DFT results

rhombohedral Y4Se2S [#166] was studied in r²SCAN+rVV10, where its colour parameter L* equals 70, its CIELAB red-green coordinate a* equals 6, its CIELAB b* (+ yellow, − blue) equals 11 and its colour coordinate C* (CIELAB) equals 13.
Within r²SCAN+rVV10, orthorhombic Tl2PdSe2 [#55] is found to have a mean Bader effective charge Q_B of Tl of 0.53 e, a mean Bader effective charge Q_B of Pd of 0.10 e and a mean Bader effective charge Q_B of Se of -0.58 e.
Within r2SCAN meta-GGA, tetragonal CaRhSi [#129] is found to have an E_f of -0.89 eV atom⁻¹.
Within r2SCAN meta-GGA, monoclinic Ca2PtInO6 [#14] is found to have a K/G of 2.50, a longitudinal wave speed c_L of 6.10 km s⁻¹, a transverse elastic wave velocity v_t of 3.12 km s⁻¹, a mean sound velocity v_m of 3.49 km s⁻¹, a Debye characteristic temperature of 451 K and a minimum phonon thermal conductivity of 1.3 W/m-K.
orthorhombic LaMn4Si2 [#65] was studied in r2SCAN meta-GGA, where its plasma frequency equals 3.05 eV, its root-mean-square Fermi velocity equals 3.56 ×10⁵ m/s, its ρ_0λ product equals 20.5 ×10⁻¹⁶ Ω m², its minimum plasma frequency equals 2.89 eV, its maximum plasma energy ħω_p equals 3.19 eV and its resistivity–mean free path product along the best axis equals 19.0 ×10⁻¹⁶ Ω m².
cubic Rb2AcOsO6 [#225] was studied in HSE06 hybrid DFT, where its magnitude of the largest Os magnetic moment within atomic spheres equals 0.44 μB.
tetragonal Ba2IrPt3Sn4 [#115] was studied in r2SCAN meta-GGA, where its volumetric mass density equals 10.6 g cm⁻³.
Within r²SCAN+rVV10, monoclinic K6IBr3Cl2 [#12] is found to have an energy spacing of the two uppermost valence bands of 0.11 eV.